{"formula": "Hf3Zr3MnSn2", "sg": "P-62m", "xc": "GGA-PBEsol", "D(E) averaged from about 0.4 eV below to about 0.4 eV above EF [states/eV per atom]": 0.986, "Voigt–Reuss–Hill shear modulus [GPa]": 41.14, "Young's modulus (Voigt–Reuss–Hill average) [GPa]": 110.7, "elastic stiffness c11 [GPa]": 165.2, "elastic stiffness c12 [GPa]": 93.49, "elastic stiffness c13 [GPa]": 106.6}
{"formula": "AlAg7", "sg": "Fm-3m", "xc": "r²SCAN", "remark": "doubtful", "D(E) averaged from about 0.4 eV below to about 0.4 eV above EF [states/eV per atom]": 0.231}
{"formula": "Al3Cu7Ru2", "sg": "P3m1", "case": "neutral vacant copper site (next to 4 Al, 7 Cu and 3 Ru), 36-atom cell", "xc": "r2SCAN+SOC", "D(E) averaged from about 0.4 eV below to about 0.4 eV above EF [states/eV per atom]": 0.468}
{"formula": "BaSrAl4", "sg": "F-43m", "case": "neutral Ba vacancy, 24-atom cell", "xc": "LAK", "D(E) averaged from about 0.4 eV below to about 0.4 eV above EF [states/eV per atom]": 0.498}
{"formula": "Y2Pt8P", "sg": "Cm", "case": "neutral Y-on-Pt antisite (site 2 of 5), 33-atom cell", "xc": "GGA-PBEsol", "D(E) averaged from about 0.4 eV below to about 0.4 eV above EF [states/eV per atom]": 0.501}
{"formula": "1T-TiSe2", "sg": "P-3m1", "case": "Si substituting for Se, 1 in 18", "xc": "r2SCAN+rVV10", "D(E) averaged from about 0.4 eV below to about 0.4 eV above EF [states/eV per atom]": 0.340}
{"formula": "Au3PdV4Ti8", "sg": "Cm", "xc": "HSE12s", "D(E) averaged from about 0.4 eV below to about 0.4 eV above EF [states/eV per atom]": 0.586}
{"formula": "Al3WHf2", "sg": "R-3m", "xc": "DFT-LDA", "D(E) averaged from about 0.4 eV below to about 0.4 eV above EF [states/eV per atom]": 0.647}
{"formula": "D03 Fe3Ge", "case": "tin substitutional on germanium, 1 in 8", "xc": "r²SCAN", "D(E) averaged from about 0.4 eV below to about 0.4 eV above EF [states/eV per atom]": 0.787, "spin polarization ratio near the Fermi energy [%]": -52.19, "total magnetization of the cell [μB]": 58.03, "highest spin magnetic moment among all atomic sites [μB]": 2.743}
{"formula": "ordered Ba0.5Sr0.125Ca0.375", "sg": "P4/mmm", "case": "neutral interstitial strontium, 32-atom cell", "xc": "MS-PBEl", "D(E) averaged from about 0.4 eV below to about 0.4 eV above EF [states/eV per atom]": 1.479}
{"formula": "Al8Mo2Ti", "sg": "Cm", "case": "tantalum substitutional on titanium, 1 in 5", "xc": "r2SCAN+SOC", "D(E) averaged from about 0.4 eV below to about 0.4 eV above EF [states/eV per atom]": 0.380}
{"formula": "BiNb5", "sg": "C2/m", "case": "tin substitutional on bismuth, 1 in 4", "xc": "r²SCAN", "D(E) averaged from about 0.4 eV below to about 0.4 eV above EF [states/eV per atom]": 0.773}
{"formula": "La4GePTe2", "sg": "P2/m", "case": "sulfur substitutional on phosphorus, 1 in 4", "xc": "r2SCAN+SOC", "D(E) averaged from about 0.4 eV below to about 0.4 eV above EF [states/eV per atom]": 0.356}
{"formula": "W3Ta2", "sg": "R-3m", "case": "neutral vacant tungsten site (next to 6 Ta and 2 W), 35-atom cell", "xc": "HSE", "D(E) averaged from about 0.4 eV below to about 0.4 eV above EF [states/eV per atom]": 0.426}
{"formula": "Al3NiPt2", "sg": "R3m", "case": "gallium substitutional on aluminum (site 1 of 3), 1 in 12", "xc": "LAK", "D(E) averaged from about 0.4 eV below to about 0.4 eV above EF [states/eV per atom]": 0.472}
{"formula": "A15 Cr3Ge", "case": "gallium substitutional on germanium, 25% Ga", "xc": "BEEF-vdW", "D(E) averaged from about 0.4 eV below to about 0.4 eV above EF [states/eV per atom]": 0.786}
{"formula": "ScZr12Al3", "sg": "P4/mmm", "case": "neutral Zr vacancy (site 5 of 5), 32-atom cell", "xc": "mBEEF", "D(E) averaged from about 0.4 eV below to about 0.4 eV above EF [states/eV per atom]": 1.056}
{"formula": "InPt3La2Ge4", "sg": "P-4m2", "xc": "optB88-vdW", "D(E) averaged from about 0.4 eV below to about 0.4 eV above EF [states/eV per atom]": 0.331}
{"formula": "ZrTaS4", "sg": "P2/m", "xc": "v2-sregTM", "D(E) averaged from about 0.4 eV below to about 0.4 eV above EF [states/eV per atom]": 0.391}
{"formula": "Rh3IrCa2", "sg": "R-3m", "case": "neutral vacant rhodium site, 24-atom cell", "xc": "GGA-PBEsol", "remark": "doubtful: the average over energy may be far from the value at the Fermi level itself, and can even change the other way", "D(E) averaged from about 0.4 eV below to about 0.4 eV above EF [states/eV per atom]": 0.973}
{"formula": "V4C2PS", "sg": "P-6m2", "case": "boron substitutional on carbon, 1 in 8", "xc": "optB88-vdW", "D(E) averaged from about 0.4 eV below to about 0.4 eV above EF [states/eV per atom]": 0.606}
{"formula": "CoMg4", "sg": "I4/m", "xc": "BEEF-vdW", "D(E) averaged from about 0.4 eV below to about 0.4 eV above EF [states/eV per atom]": 0.517}
{"formula": "Cu5FeAg10", "sg": "I4mm", "case": "far pair", "xc": "r²SCAN", "D(E) averaged from about 0.4 eV below to about 0.4 eV above EF [states/eV per atom]": 0.381, "spin polarization ratio near the Fermi energy [%]": -27.01, "total magnetization of the cell [μB]": 6.329, "highest spin magnetic moment among all atomic sites [μB]": 3.187}
{"formula": "Hf2Au2In", "sg": "P42/mnm", "xc": "vdW-DF-cx", "D(E) averaged from about 0.4 eV below to about 0.4 eV above EF [states/eV per atom]": 0.559}